Simulation summary

formula & symmetry & case & method & remark & result \\
\hline
Ge & Fd$\bar{3}$m & ordered Be-for-Ge substitution (1 per 16 Ge sites), Ge$_{15}$Be (F$\bar{4}$3m), uncharged cell, pure shear stress on (111) along [11$\bar{2}$], other stresses zero & RPBE & not checked against measurements; earlier instabilities weren't tested & ideal shear strength τ$_{max}$ (first peak of true stress vs. strain) 5.00 GPa; γ$_{eng}$ at τ$_{peak}$ 31.5 %; ideal shear strength change (τ$_{alloy}$ − τ$_{host}$)/τ$_{host}$ 1.1 % \\
Ni(CH$_2$CHCH$_2$)(CH$_2$CHCH)_ad → Ni(CH$_2$CHCH$_2$)_ad + CH$_2$CHCH_ad on NiSi(010) (Ni/Si-term., b < a < c) & - & - & r2SCAN+rVV10//rev-vdW-DF2 & this method puts whole depositions too far uphill & reaction energy for separately adsorbed reactants and products -1.19 eV \\
surface reaction N$_2$H$_4$* → NH$_2$NH* + H* over Ru(10$\bar{1}$5) at a Me-amd coverage of 2.4 per nm² & - & 1.69 nm² cell, Me-amd: N,N'-dimethylacetamidinate & harmonic transition-state theory on optB88-vdW//rev-vdW-DF2 & the same calculation in rev-vdW-DF2 missed its lab check on clean surfaces' barriers; the barrier may be too high, as the path starts above the reactants' lowest state & log10 k$_{fwd}$ (s⁻¹) at 200 °C 6.2; log10 k$_{fwd}$ (s⁻¹) at 300 °C 7.4; log10 k$_{fwd}$ (s⁻¹) at 400 °C 8.4; common logarithm of the rate constant of the back reaction in s⁻¹ per site, at 300 °C and unit coverages 5.4 \\
amorphous In-Zn oxide (In:Zn = 2:1) & - & In atom (bonded to 5 O and 1 H; to 5 O without the defect; 1.82 Å from the defect) at interstitial H (charge -1; as H on metal; nearest metals In at 1.8 Å, In at 1.8 Å, In at 3.2 Å, In at 3.5 Å and In at 3.6 Å) & DFT (r2SCAN) & such values missed their lab check, which had only other elements; a learned potential made the glass; usually not the lowest form at this charge; includes a lasting rearrangement of the glass & C_Q (e²qQ/h) of ¹¹⁵In 192 MHz; electric-field-gradient (EFG) asymmetry η 0.68 \\
substitutionally V-doped HfS$_2$ (P-3m1, 11.1% of Hf sites, 1.7×10²¹ cm⁻³) & - & non-SOC calculation, bulk layered phase, ordered array of charge-neutral dopants, undoped lattice constants from r2SCAN+rVV10 & r2SCAN on r2SCAN+rVV10 geometries & not checked against measurements; one dopant per cell can't show mixed charge states & number of free carriers each dopant contributes to the host bands 0.00 \\
amorphous indium gallium zinc oxide with an atomic ratio of In:Ga:Zn = 3:1:1 & - & O atom (bonded to 3 In and 1 Zn; 3.11 Å from the defect) at interstitial H (charge +1; as a hydroxyl; nearest metals In at 2.6 Å, Ga at 2.7 Å, In at 2.7 Å, In at 2.9 Å and In at 3.0 Å) & DFT (r2SCAN) & such values missed their lab check; a learned potential made the glass & ¹⁷O quadrupole coupling C_Q (eQV_zz/h) 2.19 MHz; electric-field-gradient (EFG) asymmetry η 0.15 \\
hexagonal La$_2$O$_3$, clean (0001) surface & - & ordered monolayer of the thiol C18H38S (R-SH → RS* + H*, R = octadecyl, H* on a surface anion), surface density 2.99 molecules per nm², 2 in each cell & rev-vdW-DF2 & this kind of calculation missed its lab check; includes a rearrangement of the surface & d$_{SAM}$ (top uncoated-surface atom to top adsorbate atom, excl. H) 14.0 Å \\
clean (110) surface of rutile-phase TiO$_2$ following HBr adsorption to a coverage of 5.2 molecules/nm² & - & reaction HBr(g) → HBr(surface, split or whole), surface unit cell of 1.15 nm² & r2SCAN+rVV10 & not checked against measurements; a rebuilt layer, which a real surface needn't reach; sensitive to the slab's thickness & average ΔE of reaction over the coverage range from zero to the present coverage -1.16 eV; average reaction energy from 3.5 per nm² to this coverage -0.74 eV \\
RhSi & Pnma & diffusion of interstitial He, pathway passes through substitutional He on the Si site, with the Si atom kicked out & PBEsol on rescaled r2SCAN geometries & not checked against measurements & E$_m$ (3D diffusion, without ZPE) 1.41 eV; ZPE-corrected 3D migration barrier (ZPE from r2SCAN) 1.36 eV \\
amorphous indium gallium zinc oxide with an atomic ratio of In:Ga:Zn = 4:1:1 & - & In atom (bonded to 5 O at 2.02 to 2.36 Å), defect-free, melt-quenched sample 6 & r2SCAN with semicore states & such values missed their lab check, which had only other elements; a learned potential made the glass; the sign means little, as η is near 1 & C_Q (e²qQ/h) of ¹¹⁵In -264 MHz \\
(Ca, Sn)-codoped w-AlN with Ca on 16.7% and Sn on 16.7% of cation sites & - & stress-free, single Al$_{32}$Ca$_8$Sn$_8$N$_{48}$ special quasirandom structure, collective polarization reversal through the hexagonal-BN-like intermediate & r2SCAN+rVV10 & not checked against measurements & ferroelectric switching energy barrier 248.9 meV per formula unit; ΔE between final and initial polarization states, E$_{final}$ − E$_{initial}$, with dopants kept on their original sites -14.0 meV per formula unit; spontaneous polarization P$_s$ (half the switched charge along c) 120.1 μC/cm2 \\
reaction Ir(EtCp)(cod)* → Ir(cyclo[C(CH2CH2)CHCHCHCH])(cod)* + H* on Ir(100) & - & cod: 1,5-cyclooctadiene & harmonic transition-state theory on r2SCAN+rVV10//rev-vdW-DF2 & the same calculation in rev-vdW-DF2 missed its lab check on barriers; an adsorbate's ring lies on the surface, and has nearly left its metal & common logarithm of the rate constant of the back reaction in s⁻¹ per site, at 300 °C and unit coverages -22.7 \\
alpha-quartz SiO2 & P3221 & Hf on Si's site next to interstitial O, charge +2, spin 1, about C1 symmetry, nucleus: Hf with 6 O at 1.89 to 2.62 Å, part of the defect, 3.44 Å from the atom with the most spin & hybrid DFT (HSE06) & the isotropic part lacks core polarization & ¹⁷⁷Hf isotropic hyperfine parameter a$_{iso}$ -0.72 MHz; dipolar ¹⁷⁷Hf hyperfine coupling constant T (A∥ = a$_{iso}$ + 2T) 0.04 MHz \\
amorphous W$_{36}$Si$_{14}$N$_{50}$ with one added Al atom & - & relaxation started from the biggest holes in the network, averaged over sites & RPBE on r2SCAN geometries & not checked against measurements; a learned potential made the glass; the glass settled further at some sites; an estimate, as the glass settled further at some sites & solution energy referenced to bulk Al -0.58 eV \\
HF* on Rh(100) & - & - & detailed balance with unit sticking on optB88-vdW//rev-vdW-DF2 & the same calculation in rev-vdW-DF2 missed its lab check on binding energies & desorption rate constant at 200 °C, log10(k/s⁻¹) 11.2; desorption rate constant at 300 °C, log10(k/s⁻¹) 11.5; desorption rate constant at 400 °C, log10(k/s⁻¹) 11.7 \\
rhombohedral LaAlO$_3$ & - & F on the O site complexed with an interstitial H atom, charge 0, C1 symmetry, atom: the defect's H, with 1 Al, 1 F, 1 O and 2 La as neighbours & DFT (r2SCAN) & - & Einstein wavenumber ν̃_E in the stiffest direction with the remaining atoms held fixed 1447 cm⁻¹; Einstein-oscillator wavenumber ν̃_E for one atom vibrating along its second-stiffest axis in an otherwise rigid lattice 1368 cm⁻¹; lowest principal Einstein frequency of the atom with the rest of the lattice held fixed 1255 cm⁻¹ \\
diamond cubic Si & Fd-3m & C on Si's site next to interstitial Cr, net spin 5 μB at charge +1 and 4 μB at charge 0, in a metastable form at charge +1 & hybrid DFT (HSE06) & the pair isn't bound at some charges & mass-weighted atomic displacement between the relaxed +1 and 0 charge states 6.11 amu^½ Å; largest atomic displacement between the +1 and 0 charge states 0.54 Å \\
hydrogen interstitial (H_i) in a-In-Ga-Zn-O with In:Ga:Zn = 3:2:1 & - & N = 174 atoms, sample 5 & HISS + transition-state theory with r2SCAN prefactors & a learned potential made the glass; the activation energy is too high, to judge by measurements & common logarithm of the pre-exponential diffusion constant D₀ in cm² s⁻¹, charge state +1, 100 to 400 °C -1.7 \\
ordered Hf$_{0.5}$Zr$_{0.5}$O$_2$ & Pc & Al on the Zr site complexed with an interstitial H atom, spin state with total moment 0 μB for defect charge 0 and 1 μB for defect charge -1 & DD-r2SCAN & one charge is never the lowest (negative U) & acceptor level (0/-) above E$_v$ 5.77 eV; acceptor level (0/-) below E$_c$ 0.56 eV \\
Ga-N bond breaking by HCl(aq) in GaN modeled as a Ga(OH)F(H$_2$O)-NHGa(OH)$_2$(H$_2$O) cluster & - & 3 extra explicit H2O, [preassociated etchant] = 1 M, via initial coordination of the entering group to the metal & ωB97M-V/SMD//B3LYP-D4 & this method missed its lab check; includes the metal's uptake of water; the metal may hold too few waters; forms with a further bridge, which can be much lower, were left out & E$_{el}$(reactant complex) − E$_{el}$(separated reactants) -118.0 kJ/mol; electronic energy of the first saddle point (Ga–Cl bond formation) measured from the separated reactants -88.0 kJ/mol; electronic energy, with respect to the isolated reactants, of the intermediate with the bond unbroken and a new group other than H2O bound to the metal centre -116.2 kJ/mol; electronic energy ΔE of the second TS (rupture of the Ga–N bond) measured from the separated reactants -54.1 kJ/mol; electronic energy of the product complex relative to the isolated reactants -130.5 kJ/mol \\
dissociation of adsorbed BHOC(CH$_3$)(CHC(CH$_3$)(O)) into adsorbed BOC(CH$_3$)(CHC(CH$_3$)(O)) and an adsorbed H atom on the (111) surface of Mo & - & - & rev-vdW-DF2 & - & TS B···H distance (bond cleavage) 1.76 Å; magnitude of the imaginary frequency at the transition state in the rigid-slab approximation 544 cm⁻¹; net charge on the adsorbate at the saddle point (Bader partitioning) -1.78 e; ZPE correction to the forward barrier -0.10 eV \\
aqueous equilibrium [Ce(H2O)8]³⁺ + CH3O3S⁻ ⇌ [Ce(CH3O3S)(H2O)8]²⁺ & - & ligand, in any protonation state: methanesulfonate & PBE0-D3(BJ)/SMD//B3LYP-D4 with no outer waters & the same calculation in ωB97M-V/SMD missed its lab check; the method's mean absolute error on like measurements is 10.0 log units & log K for binding at 25 °C 1.1 \\
reaction Ni(CH2CHCH2)(Cp)* → Ni(Cp)* + CH2CHCH2* on Ni-terminated δ-Ni2Si(100) (axes b < a < c) precovered with 7.6 H per nm² & - & 1.05 nm² surface supercell & r2SCAN+rVV10//rev-vdW-DF2 & the same calculation in rev-vdW-DF2 missed its lab check on clean surfaces' barriers; the layer rearranges into a higher form than its reference, and a lower one may exist; an adsorbate's ring lies on the surface, and has nearly left its metal; close to its periodic image, so may depend on the cell's size; a lower path may have been missed; only an estimate, as no saddle converged & activation energy from the adsorbed reactant 0.69 eV \\
near-interfacial V_O in an amorphous ZrO$_2$/Al$_2$O$_3$ bilayer, both layers amorphous & - & 5.2 Å from interface 1 on the amorphous Al$_2$O$_3$ side & HISS & one site in one model; shallow levels aren't counted; a nearby site is lower; a lower state of another sort isn't counted; a lower structure may be missing & equilibrium charge state for E$_F$ = E$_{VBM}$ of a-ZrO$_2$ 2 e; thermodynamically stable charge state for E$_F$ at the a-ZrO$_2$ CBM 0.00 e \\
CdF$_2$(111) facet & - & reaction CdBr* + F* → Cd vacancy + CdFBr(g) at a top Cd atom (originally bonded to 7 F), surface unit cell of 1.50 nm² & HSE06-D3(BJ)//r2SCAN+rVV10 & not checked against measurements & E$_{des}$ of the etch product 4.24 eV \\
amorphous Ga-Zn mixed oxide with a molar Ga-to-Zn ratio of 2:1 & - & O atom (neighbours Ga at 1.92 Å (which has 4 O), Zn at 1.94 Å (4 O), Zn at 2.00 Å (4 O), Zn at 2.16 Å (4 O)), pristine structure from quench run 4, 1 eV line broadening, absolute energy scale set by the measured peak of ZnO & r2SCAN with half a core hole & not checked against measurements; a learned potential made the glass & cross section at the 1st of 4 maxima in the O K-edge NEXAFS spectrum 1.28 Mb; O K-edge XANES peak height (absolute cross section, 2nd of 4 peaks) 0.96 Mb; O K-edge XAS peak height (absolute cross section, 3rd of 4 peaks) 0.70 Mb; O K-edge XAS intensity at the top of peak 4 of 4 (as a cross section) 0.60 Mb \\
amorphous In-Zn mixed oxide with a molar In-to-Zn ratio of 1:2 & - & O atom (bonded to 4 Zn; 3.44 Å from the defect) at an O vacancy (charge +2; the missing O was bonded to 1 In and 3 Zn; nearest metals Zn at 2.1 Å, Zn at 2.3 Å, In at 2.6 Å, Zn at 2.9 Å and Zn at 2.9 Å) & DFT (r2SCAN) & not checked against measurements; a learned potential made the glass; without the cell's charged background, about 0.2 eV higher per unit of positive charge; with the core hole its sign may differ & O 1s binding energy shift in the initial-state approximation, relative to the O mean in the pristine film 0.15 eV; ΔE$_B$(O 1s, initial state) with respect to the same site in the defect-free cell 0.06 eV \\
hydroxylated ($\bar{1}$11) surface of monoclinic HfO$_2$ with 2.3 terminal and 2.3 bridging OH groups per nm² & - & O atom (bonded to C and Hf; one of 2 alike) of intact adsorbed Hf(OtBu)4, surface coverage 0.57 nm⁻² & r2SCAN ΔSCF on r2SCAN+rVV10 geometries & not checked against measurements & core-level O 1s binding-energy shift (relative to O bonded to C and Hf in gaseous Hf(OtBu)4) -0.75 eV; initial-state part of the O 1s shift (relative to O bonded to C and Hf in gaseous Hf(OtBu)4) 0.24 eV; final-state (screening) part of the O 1s shift (relative to O bonded to C and Hf in gaseous Hf(OtBu)4) -0.99 eV \\
aqueous conversion of [TiO(C6H5O3)(OH)3]²⁻ (distorted octahedral, singlet, ligand bound by 1 carbonyl O and 1 phenolic O) to [TiO(C6H5O3)(OH)3]²⁻ (trigonal bipyramidal, singlet, ligand bound by 1 phenolic O) & - & ligand, in any protonation state: maltolate & ωB97M-V/SMD//B3LYP-D4 with no outer waters & not checked against measurements & standard Gibbs energy change at 25 °C 12.5 kJ/mol \\
wurtzite AlN & P63mc & Ga on Al's site next to a vacancy of Al, charge -2, spin 1/2, about Cs symmetry, nucleus: Al with 4 N at 1.80 to 1.93 Å, 3.8 Å from the atom with the most spin, mean of 2 alike & r2SCAN on HSE06 geometries & - & ²⁷Al nuclear quadrupole coupling constant (NQCC) -8.48 MHz; Voronoi spin population of the atom 0.000 electrons \\
tetragonal PbTiO3 & P4mm & Sc on Pb's site & hybrid DFT (HSE06) & less sure for a partly filled d or f shell; the host's gap is unsure; this method missed its lab check & donor level (+/0) above E$_v$ 2.94 eV; donor level (+/0) below E$_c$ 0.17 eV \\
amorphous Ta2O5 with 4.7 OH per nm² & - & reacted SiH2Cl2 (split into ClH2Si (on O) and Cl (on Ta)), coverage 0.79 per nm² & r2SCAN on r2SCAN+rVV10 geometries & one small patch, and a learned potential made the glass; the surface is metastable, as it has a lower form; other products may be lower & adsorbate-induced vacuum level shift relative to the adsorbate-free surface 0.60 eV \\